Relaxed structures from a DFT study of interstitial O near the interface of Al2SiO5 on GaN(0001)

They can include metastable forms and reference structures, such as a clean host or a free molecule. Learned potentials proposed many of the starting structures, and made any amorphous part.

A periodic cell (Al60Ga150H8N150O153Si30, charge -2), relaxed in HSE06:
551
Lattice="11.037 11.47 0 -11.92 11.47 0 0.5053 -0.5656 23.5528" pbc="T T T"
N 2.688 3.963 0.043
N 0.997 10.122 0.043
N -8.342 12.401 0.043
N 3.142 12.397 0.035
N 0.469 1.667 0.065
N -3.419 5.547 0.081
N -1.196 7.835 0.064
N -4.248 8.602 0.065
N 7.23 8.589 0.059
N -10.491 10.137 0.058
N -2.097 10.862 0.085
N 9.376 10.865 0.094
N 0.027 13.125 0.072
N 2.25 15.433 0.102
N -3.856 17.017 0.088
N -1.643 19.311 0.081
Ga 3.642 7.549 0.511
Ga -3.461 12.187 0.503
Ga 8.011 12.185 0.513
Ga -6.541 12.965 0.499
Ga 4.941 12.959 0.495
Ga -4.355 15.196 0.55
Ga -7.406 15.971 0.541
Ga 1.387 5.284 0.581
Ga -1.609 5.995 0.611
Ga -4.79 6.82 0.638
Ga -5.635 9.833 0.578
Ga 5.843 9.823 0.567
Ga 2.818 10.549 0.597
Ga -8.67 10.57 0.615
Ga 7.126 15.2 0.562
Ga 4.064 15.983 0.589
Ga 0.971 16.767 0.645
Ga -2.063 17.471 0.634
Ga 3.186 19.007 0.554
Ga -0.793 3.004 0.654
Ga 0.597 8.305 0.673
Ga -2.536 9.068 0.734
Ga -11.815 11.39 0.734
Ga -0.326 11.363 0.727
Ga -9.674 13.694 0.717
Ga 1.8 13.657 0.703
Ga -1.236 14.464 0.66
Ga -5.255 18.279 0.663
Ga 0.136 19.804 0.675
Ga -2.996 20.544 0.742
N 3.631 7.67 2.423
N -7.327 15.88 2.437
N -3.89 3.736 2.525
N 1.295 5.267 2.463
N -5.634 9.869 2.539
N 5.859 9.894 2.526
N -3.447 12.15 2.485
N 8.024 12.153 2.49
N -6.516 12.882 2.474
N 4.954 12.917 2.478
N -4.294 15.197 2.513
N 3.166 19.03 2.545
N -0.812 2.958 2.595
N -1.691 6.042 2.566
N -4.771 6.806 2.591
N 0.572 8.314 2.599
N -2.533 9.092 2.647
N -8.726 10.619 2.571
N 2.747 10.643 2.553
N -11.827 11.38 2.647
N -0.344 11.372 2.642
N -9.627 13.684 2.632
N 1.848 13.668 2.624
N -1.223 14.444 2.601
N 4.064 15.967 2.558
N 0.981 16.766 2.593
N -2.101 17.506 2.585
N -5.227 18.268 2.604
N 0.115 19.802 2.604
N -2.98 20.564 2.653
Ga -6.073 14.679 3.139
Ga 2.772 4.105 3.237
Ga -0.364 4.761 3.192
Ga -3.444 5.525 3.188
Ga 4.833 6.25 3.225
Ga -6.541 6.287 3.179
Ga -1.185 7.806 3.236
Ga -4.321 8.587 3.21
Ga 7.136 8.571 3.218
Ga -7.404 9.342 3.185
Ga 4.078 9.352 3.155
Ga -10.48 10.12 3.248
Ga 1.007 10.085 3.241
Ga -2.125 10.889 3.228
Ga 9.348 10.894 3.232
Ga -5.205 11.648 3.174
Ga 6.272 11.654 3.176
Ga -8.286 12.417 3.205
Ga 3.2 12.396 3.2
Ga -3.005 13.931 3.179
Ga 8.463 13.929 3.181
Ga 5.388 14.694 3.167
Ga 2.305 15.467 3.201
Ga -0.784 16.234 3.221
Ga -3.902 16.997 3.194
Ga 1.436 18.533 3.244
Ga -1.655 19.283 3.244
Ga 0.542 1.715 3.262
Ga 1.956 6.976 3.268
Ga 0.088 13.161 3.255
O 3.188 5.762 4.016
N -2.555 2.461 5.14
N -0.33 4.76 5.149
N -3.432 5.523 5.148
N -6.531 6.281 5.138
N -7.407 9.333 5.149
N 4.07 9.344 5.131
N 6.277 11.649 5.139
N -5.205 11.652 5.138
N -2.999 13.936 5.138
N -6.092 14.703 5.11
N 5.394 14.694 5.128
N 0.517 1.662 5.21
N -1.246 7.844 5.187
N -4.337 8.594 5.163
N 7.187 8.614 5.172
N -10.492 10.11 5.197
N 0.97 10.154 5.193
N -2.123 10.896 5.177
N 9.363 10.89 5.178
N -8.285 12.357 5.168
N 3.19 12.398 5.161
N 0.093 13.177 5.201
N 2.308 15.455 5.16
N -0.761 16.226 5.167
N -3.831 16.99 5.154
N 1.431 18.526 5.189
N -1.644 19.298 5.192
N 2.705 3.829 5.284
N 5.105 6.335 5.26
N 1.76 7.168 5.294
Ga 4.466 4.55 5.724
Ga 1.487 5.284 5.747
Ga 0.084 -0.103 5.837
Ga -0.776 2.983 5.781
Ga -3.876 3.734 5.764
Ga -1.644 6.038 5.769
Ga -4.768 6.797 5.767
Ga 6.793 6.823 5.826
Ga 3.632 7.515 5.755
Ga -7.831 7.557 5.8
Ga -2.572 9.104 5.795
Ga 8.934 9.108 5.803
Ga 5.822 9.849 5.784
Ga -5.657 9.87 5.789
Ga -8.719 10.597 5.824
Ga 2.753 10.599 5.81
Ga -0.355 11.396 5.83
Ga -3.446 12.165 5.792
Ga 8.04 12.158 5.796
Ga -6.541 12.939 5.771
Ga 4.95 12.916 5.777
Ga 1.871 13.673 5.81
Ga -1.239 14.451 5.788
Ga -4.34 15.216 5.759
Ga 4.074 15.972 5.772
Ga 0.999 16.735 5.798
Ga -2.083 17.501 5.783
Ga 0.117 19.806 5.834
Ga 2.291 2.123 5.867
Ga 0.498 8.396 5.875
N -0.782 2.973 7.741
N -3.879 3.732 7.722
N 4.503 4.511 7.726
N 1.434 5.275 7.742
N -1.649 6.041 7.722
N -4.776 6.796 7.722
N -7.832 7.556 7.748
N 3.645 7.565 7.743
N -5.659 9.869 7.747
N 5.828 9.867 7.748
N -3.428 12.16 7.747
N -6.543 12.93 7.73
N 4.94 12.93 7.729
N -1.226 14.451 7.742
N -4.319 15.205 7.723
N 4.064 15.977 7.727
N 1 16.741 7.748
N -2.076 17.508 7.731
N 0.084 -0.106 7.809
N 2.295 2.161 7.842
N 6.747 6.81 7.78
N 0.537 8.387 7.833
N -2.561 9.1 7.755
N 8.938 9.097 7.763
N -8.731 10.601 7.796
N 2.744 10.615 7.786
N -0.361 11.385 7.801
N 8.054 12.156 7.75
N 1.863 13.673 7.783
N 0.13 19.823 7.791
Ga -0.316 4.762 8.34
Ga -3.423 5.533 8.3
Ga -5.209 11.67 8.339
Ga 6.273 11.661 8.342
Ga -6.108 14.726 8.347
Ga -3.855 16.998 8.322
Ga 0.512 1.688 8.409
Ga -2.54 2.474 8.368
Ga 2.75 3.997 8.357
Ga -6.531 6.276 8.397
Ga 4.95 6.282 8.369
Ga 1.884 7.062 8.357
Ga -1.22 7.827 8.375
Ga -4.331 8.582 8.358
Ga 7.162 8.591 8.381
Ga -7.41 9.321 8.429
Ga 4.066 9.316 8.415
Ga -2.134 10.87 8.422
Ga 9.348 10.868 8.432
Ga -8.275 12.377 8.425
Ga 3.199 12.386 8.402
Ga 0.078 13.171 8.391
Ga -2.99 13.947 8.368
Ga 5.383 14.713 8.357
Ga 2.315 15.47 8.388
Ga -0.763 16.229 8.358
Ga 1.45 18.525 8.39
Ga -1.644 19.294 8.369
Ga -10.489 10.135 8.477
Ga 0.985 10.151 8.481
N -3.407 5.545 10.23
N -3.836 17.011 10.249
N -2.531 2.491 10.334
N -0.315 4.752 10.304
N 1.893 7.056 10.31
N -1.182 7.811 10.315
N -4.341 8.566 10.3
N 7.146 8.576 10.323
N -5.209 11.695 10.268
N 6.268 11.698 10.27
N -2.97 13.96 10.334
N -6.103 14.732 10.306
N 5.373 14.734 10.307
N -0.748 16.224 10.312
N 1.456 18.522 10.325
N -1.61 19.282 10.31
N 0.496 1.688 10.376
N 2.738 3.999 10.351
N -6.538 6.254 10.359
N 4.943 6.257 10.351
N -7.409 9.294 10.385
N 4.07 9.3 10.379
N -2.171 10.858 10.408
N 9.307 10.859 10.416
N -8.276 12.377 10.398
N 3.196 12.385 10.377
N 0.061 13.165 10.36
N 2.301 15.472 10.359
N -10.501 10.169 10.499
N 0.976 10.178 10.5
Ga -3.88 3.793 10.845
Ga -1.648 6.034 10.845
Ga 2.288 2.205 10.875
Ga 1.434 5.3 10.932
Ga -4.758 6.775 10.882
Ga 6.717 6.774 10.876
Ga 0.583 8.32 10.929
Ga -5.635 9.884 10.892
Ga 5.839 9.886 10.9
Ga -6.513 12.94 10.934
Ga 4.96 12.936 10.931
Ga 1.847 13.672 10.88
Ga -4.324 15.261 10.851
Ga -2.085 17.509 10.853
Ga 0.143 19.79 10.947
Ga -0.78 3.008 10.973
Ga 4.494 4.506 11.018
Ga -2.575 9.018 11.002
Ga 8.911 9.02 11.012
Ga -0.436 11.409 11.046
Ga -3.482 12.186 10.955
Ga 7.994 12.188 10.961
Ga -1.221 14.476 10.972
Ga 4.059 15.973 11.036
Ga 0.995 16.767 10.955
Ga -7.837 7.518 11.107
Ga 3.637 7.515 11.09
Ga -8.662 10.589 11.118
Ga 2.815 10.589 11.107
Ga 11.041 11.406 11.056
H -2.486 8.658 12.49
H -2.879 20.125 12.497
O -5.473 10.337 12.607
O 6.003 10.358 12.611
O 2.234 2.092 12.744
O -3.909 3.836 12.695
O -1.687 5.67 12.694
O -4.629 6.41 12.672
O 0.961 8.183 12.748
O 1.79 13.57 12.744
O -4.342 15.302 12.702
O -2.12 17.147 12.701
O -5.064 17.882 12.67
O 1.184 5.458 12.845
O -3.576 12.561 12.827
O 7.898 12.57 12.833
O -6.462 13.294 12.798
O 5.006 13.299 12.792
O 0.526 19.65 12.762
O -0.4 0.383 12.912
O -0.374 3.163 12.886
O 4.16 4.162 12.905
O 3.563 7.079 12.877
O -8.183 10.441 12.89
O 3.297 10.458 12.879
O -0.838 11.857 12.902
O -0.815 14.634 12.883
O 3.716 15.638 12.912
O 0.746 16.927 12.858
O 3.123 18.545 12.887
Al -4.809 13.739 13.409
Al 6.66 13.743 13.407
Al 0.617 1.784 13.51
Al -0.334 4.839 13.474
Al -3.283 5.431 13.496
Al 0.174 13.255 13.51
Al -0.776 16.307 13.482
Al -3.723 16.906 13.495
Al -8.055 13.718 13.592
Al 3.419 13.719 13.599
Al 2.149 6.659 13.768
Al 1.707 18.134 13.781
Al -2.418 11.669 13.882
Al 9.057 11.681 13.892
O -3.337 10.107 14.003
O 8.144 10.112 14.001
Si -5.021 10.08 14.09
Si 6.459 10.089 14.091
Si 0.555 8.819 14.174
Si 0.115 20.291 14.188
Al -5.114 7.045 14.273
Al 6.362 7.049 14.267
Si 4.276 4.772 14.43
O 1.338 10.201 14.44
Si -8.608 10.805 14.381
Si 2.868 10.807 14.372
Si 3.833 16.244 14.438
O -0.98 8.889 14.462
O -10.141 10.203 14.451
O -1.421 20.355 14.474
O -3.343 7.044 14.609
O -5.521 8.65 14.62
O 5.961 8.656 14.614
O -8.458 12.374 14.643
O 3.005 12.375 14.641
O -3.786 18.517 14.609
O 5.555 5.612 14.825
Al -2.639 8.644 14.834
Al 8.836 8.647 14.832
O 5.116 17.079 14.831
O -2.728 4.491 14.878
O -3.162 15.967 14.876
O 2.95 5.513 15.087
O 1.157 7.538 15.067
O -4.794 13.868 15.081
O 6.641 13.891 15.077
O -7.824 14.729 15.124
O 3.641 14.734 15.13
O 2.512 16.994 15.096
O 0.716 19.01 15.081
O 0.788 1.712 15.182
O -5.441 11.182 15.158
O 6.043 11.19 15.163
O 0.343 13.194 15.184
O -0.285 5.256 15.251
O -0.717 16.721 15.257
O -2.192 12.232 15.462
O 9.263 12.256 15.471
O -7.921 10.288 15.838
O 3.558 10.294 15.83
Si -1.707 4.766 16.019
Si -2.144 16.235 16.019
Al 0.11 6.758 16.425
O -2.85 9.258 16.4
O 8.627 9.26 16.399
Al -0.337 18.233 16.436
Al 1.08 0.841 16.578
Al -6.297 11.095 16.648
Al 5.174 11.114 16.644
Al 0.633 12.294 16.563
Si -5.236 13.903 16.573
Si 6.217 13.912 16.575
Al -8.27 13.869 16.728
Al 3.174 13.888 16.743
O -1.364 3.382 16.841
O -6.601 12.986 16.827
O 4.849 12.999 16.829
O -1.803 14.842 16.829
O -1.771 6.119 16.949
O -10.692 10.595 16.887
O 0.785 10.583 16.871
O 1.346 14.985 16.946
O -2.204 17.59 16.948
O 1.768 3.519 16.955
Al 2.785 5.042 16.955
Al -2.42 12.84 17.009
Al 9.039 12.849 17.027
Al 2.348 16.528 16.96
O -5.318 15.353 17.215
O 6.154 15.358 17.23
O -9.213 12.461 17.298
O 2.252 12.457 17.3
O 1.473 6.187 17.409
O -0.303 8.16 17.383
Al -8.811 10.647 17.389
Al 2.667 10.643 17.38
O 1.029 17.659 17.418
O -0.742 19.636 17.395
O -4.137 13.072 17.521
O 7.308 13.066 17.515
Al 0.237 3.248 17.69
O 4.008 3.875 17.736
O 3.896 6.594 17.687
O -4.764 6.769 17.739
O 6.726 6.774 17.733
Al -0.196 14.712 17.668
O 3.563 15.365 17.748
O 3.451 18.084 17.692
Si -3.324 9.704 17.82
Si 8.159 9.709 17.819
O -4.935 10.137 17.759
O 6.548 10.139 17.763
O -0.159 1.398 17.874
O -0.603 12.861 17.863
Si 0.41 9.426 17.962
Si -0.036 20.908 17.975
Al -3.042 6.725 18.223
O -9.444 9.063 18.197
O 2.04 9.055 18.178
O -7.255 10.806 18.206
O 4.223 10.807 18.2
O -2.544 11.191 18.232
O 8.935 11.199 18.224
Al -3.476 18.202 18.226
Al 2.424 7.321 18.449
Si -6.155 6.898 18.523
Si 5.33 6.881 18.513
Al 1.976 18.799 18.456
Al -6.36 15.534 18.593
Al 5.113 15.555 18.604
O -3.022 8.439 18.792
O 8.467 8.446 18.792
O -0.59 15.57 19.119
O -0.163 4.094 19.151
O 4.969 8.295 19.238
Al 5.448 10.043 19.199
Al -6.027 10.062 19.218
O -0.219 10.205 19.19
Al -1.158 11.626 19.246
O -0.673 21.684 19.202
O -2.648 5.292 19.25
O -6.5 8.309 19.254
Al 10.309 11.639 19.252
O -3.062 16.774 19.256
O -2.307 2.524 19.36
Al -4.36 13.186 19.387
Al 7.099 13.205 19.39
O -2.733 14.007 19.407
O 5.388 5.57 19.532
Si -1.724 4.061 19.631
O -5.707 14.266 19.621
O 5.749 14.286 19.642
Si -2.134 15.546 19.636
O 4.928 17.061 19.552
O 2.05 6.963 20.047
O -4.835 11.538 19.971
O 6.681 11.56 19.987
O 1.623 18.423 20.054
O -0.8 0.904 20.908
O -1.224 12.372 20.895
O 5.359 10.012 21.044
O -6.14 10.017 21.082
O 1.416 2.56 21.281
O -1.382 3.78 21.254
O 2.309 4.728 21.274
O -2.108 7.32 21.312
O 6.361 7.489 21.326
O 2.924 9.043 21.347
O -3.455 9.84 21.344
O -10.19 11.09 21.315
O 1.291 11.083 21.314
O -4.225 13.444 21.308
O 7.241 13.494 21.325
O 0.981 14.034 21.331
O -1.77 15.269 21.265
O 1.879 16.195 21.33
O -2.526 18.763 21.313
O 0.22 6.004 21.432
O -5.146 7.502 21.369
O -8.565 9.036 21.381
O 8.039 9.826 21.35
O -7.307 14.116 21.376
O 4.166 14.1 21.42
Al 0.441 4.229 21.543
Al -5.832 5.883 21.528
Al 5.681 5.867 21.514
Si 2.437 6.352 21.482
O 4.063 6.679 21.459
Al 4.606 8.438 21.527
O 0.228 8.634 21.458
Si -4.734 10.79 21.485
Si 6.76 10.779 21.475
Al -2.466 13.607 21.543
Si -5.668 14.401 21.497
Si 5.799 14.417 21.517
O -5.204 15.942 21.468
O 6.232 15.963 21.502
O -0.14 17.499 21.495
Si 1.955 17.827 21.51
O 3.592 18.156 21.515
O -0.212 20.112 21.472
Al -2.039 2.129 21.576
Al -6.885 8.443 21.569
Al 0.026 15.699 21.613
Al -3.565 8.133 21.727
Al 7.928 8.115 21.723
Al 0.835 0.996 21.768
Al 3.044 3.21 21.767
Si -9.968 9.59 21.841
Si 1.516 9.574 21.826
Al 0.395 12.453 21.772
Al 2.608 14.678 21.814
Si -0.617 7.304 21.86
Si -1.047 18.782 21.883
H -2.959 4.99 22.616
H -1.584 10.213 22.622
H 9.885 10.22 22.631
H -7.897 11.838 22.579
H 3.593 11.833 22.57
H -3.401 16.475 22.623
N 6.737 11.128 23.241
N 2.308 6.523 23.318
N -4.744 11.121 23.253
N -2.448 13.394 23.431
N -5.592 14.139 23.365
N 5.872 14.159 23.415
N 1.865 17.994 23.386
N -2.022 1.921 23.451
N 0.175 4.152 23.462
N -6.016 5.718 23.543
N 5.472 5.714 23.486
N -6.859 8.744 23.517
N 4.637 8.762 23.453
N -0.236 15.637 23.535
